Computed values

a free-standing (001) film of 10 cation layers cut from brookite (Pbca) TiO2, indexed on a 9.2 × 5.4 × 5.1 Å cell, bare by one-shot HSE06 on r2SCAN+rVV10 orbitals and geometries (remark: not checked against measurements; these methods wrongly put other TiO2 phases below rutile) => energy above the bulk P42/mnm rutile phase 103.8 meV per cation, bulk transformation energy from rutile (P42/mnm) to the polymorph from which the slab was cut -42.7 meV per cation
amorphous InGaZnO4 quenched at 270 K/ps, Ga atom (neighbours O at 1.81, 1.89, 1.95 and 2.17 Å; H at 1.58 Å; nearest metal Zn at 2.88 Å; 1.58 Å from the defect) at interstitial H (charge -1; as H on metal; nearest metals Ga at 1.6 Å, Ga at 2.2 Å, In at 2.2 Å, Ga at 2.8 Å and Zn at 3.0 Å) by LAK on r2SCAN geometries (remark: such values missed their lab check; a learned potential made the glass; usually not the lowest form at this charge) => C_Q (e²qQ/h) of ⁷¹Ga 15.7 MHz, quadrupole asymmetry parameter η 0.76
self-trapped holes (a peroxide at charge +2) in amorphous In-Ga-Zn oxide (In:Ga:Zn = 4:2:3), on atoms within a few Å of an O site at the top of the valence band, originally bonded to Ga at 1.83 Å, Zn at 1.89 Å, Zn at 1.92 Å, Fermi level at the conduction band minimum, against the perfect film by DD-PBE0 (remark: a learned potential made the glass; not checked against measurements, and a related check on crystals missed; one site in one model) => energy of formation for charge state +2 3.51 eV
α-quartz SiO2 (P3221), Y on Si's site, net spin 2 μB at charge +1 and 1 μB at charge 0 by HISS (remark: it has rearranged away from the named sites; the same atoms are lower as another defect; such values missed their lab check) => reorganisation energy λ for q = +1, starting at the q = 0 equilibrium geometry 1.70 eV, S (q = +1, from the q = 0 geometry) 70, ħω_eff, charge state q = +1, along the +1/0 configuration coordinate 20 meV, reorganisation energy λ for q = 0, starting at the q = +1 equilibrium geometry 1.95 eV, S (q = 0, from the q = +1 geometry) 68, ħω_eff, charge state q = 0, along the +1/0 configuration coordinate 25 meV
gas-phase oxidative addition Pt(CH3)2(cod) + HI → PtH(CH3)2(cod)I, cod: 1,5-cyclooctadiene by transition-state theory with Eckart tunneling on ωB97M-V//ωB97X-D3(BJ) (remark: this method missed its lab check on rates; may be far slower at low pressure) => log₁₀ reaction probability per collision (100 °C, high-pressure limit) -11.7, log₁₀ reaction probability per collision (200 °C, high-pressure limit) -10.2, log₁₀ reaction probability per collision (300 °C, high-pressure limit) -9.2, log₁₀ reaction probability per collision (400 °C, high-pressure limit) -8.5
tetragonal Ru2Al3 (No. 139), ruthenium self-interstitial by RPBE + defect scattering theory (remark: not checked against measurements) => orientationally averaged specific residual resistivity (dilute limit) 62.6 μΩ cm per at.%
surface-hydroxylated (0001) α-Al2O3 (areal density of bridging OH = 15.3 nm⁻²), O atom (in C6H17HfN2O; bonded to H and Hf; accepting an H bond from O) of the adsorbed product of the step O-Hf(NEtMe)3* + H2O → O-Hf(NEtMe)2(OH)* + HNEtMe (earlier: Hf(NEtMe)4 binds at O-H and loses NEtMe as HNEtMe), areal coverage of 0.73 per square nanometer by PBEsol ΔSCF on r2SCAN+rVV10 geometries (remark: not checked against measurements; the product may have lower forms) => O 1s binding energy shift relative to O bonded to 2 H in gas-phase H2O -4.71 eV
homogeneous gas-phase silylation step AlH(CH3)2 + SiHCl3 → Al(SiCl3)(CH3)2 + H2 by ωB97M-V//ωB97X-D3(BJ) (remark: not checked against measurements) => enthalpy change of the reaction at 298 K 2.5 kJ/mol, Gibbs free energy of the products relative to the reactants at 100 °C and 1 bar 16.6 kJ/mol, Gibbs free energy of the products relative to the reactants at 200 °C and 1 bar 21.1 kJ/mol, Gibbs free energy of the products relative to the reactants at 300 °C and 1 bar 25.5 kJ/mol, Gibbs free energy of the products relative to the reactants at 400 °C and 1 bar 29.8 kJ/mol
Mn impurity at the (10-13) symmetric tilt boundary with [1-210] tilt axis in hexagonal close-packed Ru, area per solute atom of 0.67 nm² by RPBE (remark: only its sign in r2SCAN was checked against measurements) => change in Griffith work of interfacial separation per solute atom (Rice-Wang, negative if embrittling), solute at the energetically preferred site on either fracture surface -0.37 eV
beta-silicon nitride, complex formed by a hydrogen interstitial defect and a phosphorus substitutional on silicon, total spin moment of 0 μB in the +2 charge state and 1 μB in the +1 charge state, with a metastable structure in the +2 charge state by HISS + one-dimensional multiphonon theory with HSE06 coupling (remark: a lower electronic state was found; it has rearranged away from the named sites; one charge is never the lowest (negative U); the pair isn't bound at some charges; the carrier changes its orbital on the way; one vibration describes it poorly; from an extrapolated curve; near or past the s-wave limit, so it only shows fast capture; such values missed their lab check badly, and real capture can be far faster) => direct MPE electron capture cross section at 300 K (initial charge +2) 3.6e-13 cm²
RhCl(CO)2* → Rh(CO)2* + Cl* on Rh(111) already carrying 6.0 × 10¹⁴ NH/cm², in-plane cell area 1.01 nm² by r2SCAN+rVV10//rev-vdW-DF2 (remark: the same calculation in rev-vdW-DF2 missed its lab check on clean surfaces' barriers; the layer rearranges into a higher form than its reference, and a lower one may exist; the barrier may be too high, as the path starts above the reactants' lowest state; the saddle has no imaginary mode on a rigid slab; the slab's lower magnetic state isn't used) => energy barrier for the surface reaction from the adsorbed initial state 0.74 eV
wurtzite aluminum nitride (No. 186), aluminum self-interstitial, charge +2, spin 1/2, about C3v symmetry, nucleus: N with 4 Al at 1.87 to 1.89 Å, 5.7 Å from the atom with the most spin, mean of 3 alike by r2SCAN on HSE06 geometries (remark: this charge is never the stable one) => ¹⁴N quadrupole coupling constant e²qQ/h -0.17 MHz, spin-up minus spin-down electron count in the atom's Voronoi cell 0.007 electrons
monoclinic ZrO2(-111), hydroxylated (4.5 bridging OH per nm²), reaction C6H6N* + H2O → aniline + OH* at a full inhibitor layer of aniline (bound by aniline + OH* → C6H6N* + H2O; 2.3 per nm²), supercell area 1.33 nm², p_gas = 10 Pa by transition-state theory on optB88-vdW//r2SCAN+rVV10 (remark: r2SCAN+rVV10 missed its lab check on layers' densities and losses) => log10 of net reaction events per site per second at 150 °C, disregarding competing reactions 0.3, log10 of net reaction events per site per second at 250 °C, disregarding competing reactions 3.6, log10 of net reaction events per site per second at 350 °C, disregarding competing reactions 4.1, log10 of net reaction events per site per second at 450 °C, disregarding competing reactions 4.1
the gas-phase dissociative electron attachment e⁻ + SnH3(tBu) → SnH3 + tBu⁻ by CCSD(T)//ωB97X-D3(BJ) (remark: not checked against measurements) => thermochemical threshold E_th(0 K) 2.61 eV
magnesium substituting for aluminum at the 180-degree domain wall on (10-10) in wurtzite AlN, IDB* in the zigzag orientation, +4% equibiaxial strain transverse to the polarization, -1 charge state, 94 Å² of boundary per defect by HSE06 on r2SCAN+rVV10 geometries (remark: not checked against measurements; uncorrected for its images' field, which can attract the wall) => defect-to-DW binding energy (positive means attraction) 0.136 eV, defect energy offset between the two domains, magnitude 0.000 eV
Cd on Sn's site in free-standing monolayer 1T-SnS2 by HSE (remark: such sites, shapes and spins missed their lab check) => μ_spin, net, at charge 0 0.0 μ_B, separation between the Cd atom and its closest neighbour, S, for q = 0 2.57 Å, Q_B(Cd) at q = 0 0.95 e, μ_spin, net, at charge -1 1 μ_B, separation between the Cd atom and its closest neighbour, S, for q = -1 2.61 Å, Q_B(Cd) at q = -1 0.97 e